Computed values

When CaTi3O(PO4)3 (space group P21/m) is calculated with r2SCAN+U, the net magnetization is 0.047 T.